Computed values

| formula | symmetry | case | functional | remark | result |
|---|---|---|---|---|---|
| reaction SiClOC(CH3)(CHC(CH3)(O))* → acac* + SiCl* on Sc/Si-terminated ScSi(010) (axes c < a < b) | - | acac: acetylacetonate | harmonic transition-state theory on optB88-vdW//rev-vdW-DF2 | the same calculation in rev-vdW-DF2 missed its lab check on barriers; the program warned about an electronic state; the path may rise further; only an estimate, as no saddle converged; further bonds break past the saddle | log10 of the forward rate constant in s⁻¹ at 200 °C 12.4; log10 of the forward rate constant in s⁻¹ at 300 °C 12.4; log10 of the forward rate constant in s⁻¹ at 400 °C 12.4 |
| (110)-oriented ZnF2 surface | - | reaction Zn(CO)* + CO(g) → Zn(CO)2* at a top Zn atom (originally bonded to 5 F), 1.65 nm² cell | ωB97M-V//r2SCAN+rVV10 | not checked against measurements; a state may be metastable | reaction energy for uptake of the ligand 1.01 eV |
| the reaction CCOH* → CCO* + H* on Rh(211) | - | - | RPBE//rev-vdW-DF2 | - | activation barrier relative to the adsorbed reactant 1.22 eV |
| gas-phase dissociative electron attachment e⁻ + WCpH → WCp + H⁻ | - | - | B2GP-PLYP-D3(BJ)//ωB97X-D3(BJ) | not checked against measurements; a ground state's spin is unsure; a structure keeps a stray imaginary mode | thermodynamic energy threshold E_thr at 0 K 3.01 eV |
| BMe3 adsorbed on hydroxylated α-Al2O3(0001), with 15.3 bridging OH per nm² | - | coverage 0.73 per nm², intact | ωB97M-V//r2SCAN+rVV10 | not checked against measurements | adsorption energy, negative when adsorption is favourable -0.60 eV |
| a stack of pseudomorphic Si on Si0.75Ge0.25(001) | - | interface 2 | HSE06 | not checked against measurements | conduction band offset (CBM of Si less that of Si0.75Ge0.25) -0.19 eV |
| wurtzite GaN | No. 186 | substitutional Ti impurity at the Ga site (TiGa), charge +1, no free-carrier scattering, averaged over directions | r2SCAN + T-matrix and Boltzmann transport | this method missed its lab check on dopants that give free carriers; the defect's scattering is probably a little low | lattice thermal conductivity (LTC) with 1 × 10^17 defects/cm^3 at T = 300 K 240 W/m·K; phonon heat conductivity for 1 × 10¹⁸ defects per cubic centimetre at 300 K 239 W/m·K; κ_lat(300 K) at a defect concentration of 1×10¹⁹ cm⁻³ 230 W/m·K; κ_ph (T = 300 K, N_def = 1 × 10²⁰ cm⁻³) 180 W/m·K; lattice thermal conductivity κ_L (300 K, 1e21 defects/cm³) 88.7 W/m·K |
| gaseous Mo(C4H6) | - | name: (butadiene)molybdenum | ωB97X-D3(BJ) | a ground state's spin is unsure | Hirshfeld charge of the molybdenum atom 0.48 e; Hirshfeld charge on the butadiene ligand -0.49 e; Hirshfeld spin density on Mo 1.94; Hirshfeld spin population on the butadiene ligand 0.06 |
| surface decomposition of CH3O* to CH3* + O* on the Si termination of CoSi2(111) | - | - | RPBE//rev-vdW-DF2 | - | activation barrier relative to the adsorbed reactant 1.89 eV |
| reaction Ni(CH2CHCH2)2(g) + SiH4(g) → Ni(CH2CHCH2)(SiH3)(g) + CH3CHCH2(g) | - | - | r2SCAN-D4//ωB97X-D3(BJ) | not checked against measurements; the saddle lies below the separated products | activation enthalpy at 298 K relative to the separated reactants on the singlet surface 34.3 kJ/mol |
| Cu | Fm-3m | jump of one solute W atom into a neighboring Cu vacancy, 2.53 Å jump with fractional vector 0, 0.5, 0.5 | RPBE | not checked against measurements | migration barrier 0.85 eV |
| clean Si(001)-2×1 | - | band of the Si-H stretch of SiH bonded to three Si (one mode per cell) at the reacting site after the step PH3(g) → PH2* + H* (at the two atoms of one dimer (bare Si and bare Si)), 2.4 nm² cell | PBEsol | not checked against measurements; the product may have lower forms | infrared intensity per cell for polarization perpendicular to the surface 9.0 km/mol |
| short-circuited Ru(0001)/Hf0.5Zr0.5O2(111)/Ru(0001) capacitor with a polar Pca2_1 film | - | 6 cation planes thick, ordered alloy, hcp Ru strained to fit the film, abrupt single-domain model, polarization counted from cubic fluorite, with 1/2 O removed and 1/2 F added for each outermost cation at its top interface, polarized away from the top interface | r2SCAN+rVV10 | not checked against measurements; includes any change in the interface's reconstruction | energy change from the stoichiometric interface (relative to O2 and F2 at 0 K, uncorrected) -0.12 eV per O replaced |
| zinc-blende GaP | F-43m | interstitial P, charge 0, spin 1/2, about Cs symmetry, nucleus: P with 1 P at 2.10 Å and 3 Ga at 2.31 to 2.41 Å, 2.1 Å from the atom with the most spin | DD-PBE0 on HSE06 geometries | - | integrated spin magnetization in the atom's Voronoi volume 0.134 electrons |
| amorphous Al2O3 on monolayer MoS2 | - | Al atom (bonded to 5 O at 1.77 to 2.01 Å; 4.8 Å into the amorphous Al2O3 from the interface) in a stack | r2SCAN ΔSCF on HSE06+D3(BJ) geometries | atoms' shifts narrowly missed their lab check; one small model of the interface; the frozen core made Al's shifts 12% off in test molecules | E_B − ⟨E_B⟩ for Al 2p (average taken inside the amorphous Al2O3) 0.24 eV |
| the gas-phase dissociative ionization e⁻ + Sn(NHMe)(NEtMe) → Sn(NHMe) + NEtMe⁺ (rearranged) + 2 e⁻ | - | - | B2GP-PLYP-D3(BJ)//ωB97X-D3(BJ) | not checked against measurements | thermodynamic energy threshold E_thr at 0 K 7.86 eV |
| β-Si3N4 | P63/m | S on N's site, charge -2, spin 1/2, on the N site with 3 Si at a mean 1.74 Å, about C1 symmetry | r2SCAN on HSE06 geometries | this charge is never the stable one | integrated spin density summed over all N sites 0.23 electrons; integrated spin density summed over all S sites 0.14 electrons; integrated spin density summed over all Si sites 0.63 electrons |
| gaseous GeI4 | - | name: germanium tetraiodide | CCSD(T)//ωB97X-D3(BJ) | not checked against measurements | IP_ad (cation rearranges during geometry optimization) 9.14 eV; adiabatic EA 2.61 eV |
| amorphous InGaZnO4 bearing 6.9 OH groups per square nanometer | - | surface Ga atom (bonded to 3 O, and to F of the adsorbate; 1.2 Å below the adsorbate-free surface's top heavy atom) beside reacted HF (split into F (on Ga) and H (on O)), coverage 0.86 per nm² | HSE06 ΔSCF on r2SCAN+rVV10 geometries | its lab check passed, but had no case like this; one small patch, and a learned potential made the glass; the surface is metastable, as it has a lower form; other products may be lower | Ga 2p3/2 CLS relative to the substrate component 0.67 eV |
| Y-substituted polar orthorhombic Hf0.5Zr0.5O2 with Y on 6.25% of cation sites and 1.56% of the O sites vacant to compensate it | - | (111) film at -1% biaxial strain, one quasi-random Hf15Zr15Y2O63 cell, uniform polarization reversal through the tetragonal structure | r2SCAN+rVV10 | not checked against measurements | energy of the polarization-reversed state with respect to the starting state, for a fixed dopant arrangement 18.7 meV per formula unit; ½ΔP on switching, c-axis component 50.5 μC/cm²; P_s along the film normal 29.7 μC/cm² |
| layered hexagonal (held flat) Al0.83Sc0.17N with Ga on 50% of the cation sites | - | stress-free, one quasi-random Ga24Al16Sc8N48 cell | r2SCAN+rVV10 | - | mean Bader charge on Ga atoms 1.70 e; mean Bader charge on Al atoms 2.51 e; mean Bader charge on Sc atoms 1.89 e; mean Bader charge on N atoms -2.00 e |
| tetragonal YC2 | I4/mmm | - | r2SCAN | not checked against measurements | ballistic conductance per unit area across the (001) plane 0.823 ×10¹⁵ S/m²; ballistic conductance per unit area across the (100) plane 0.657 ×10¹⁵ S/m²; ballistic conductance per unit area across the (110) plane 0.606 ×10¹⁵ S/m²; ballistic conductance per unit area across the (101) plane 0.709 ×10¹⁵ S/m²; ballistic conductance per unit area across the (111) plane 0.647 ×10¹⁵ S/m²; orientation-averaged ballistic conductance per unit area 0.704 ×10¹⁵ S/m² |
| bare Ge(100), with buckled dimers (p(2×2)) | - | C atom (in CH3AlCl; bonded to 3 H and Al) of reacted AlMe2Cl (split into CH3AlCl (on Ge) and CH3 (on Ge)), coverage 0.78 per nm² | HSE06 ΔSCF on r2SCAN+rVV10 geometries | not checked against measurements; other products may be lower | C 1s binding energy shift relative to C bonded to 3 H and Al in gas-phase AlMe2Cl -2.20 eV |
| bixbyite In2O3 | - | substitutional Au impurity at the In site (AuIn), on the 8a site with 6 O neighbours at a mean 2.18 Å | r2SCAN | this charge state isn't settled | distance between Au and its nearest neighbor O in the +2 charge state 2.03 angstrom; Au off-site displacement, q = +2 0.01 angstrom; distance between Au and its nearest neighbor O in the +1 charge state 2.05 angstrom; Au off-site displacement, q = +1 0.00 angstrom; distance between Au and its nearest neighbor O in the 0 charge state 2.05 angstrom; Au off-site displacement, q = 0 0.00 angstrom |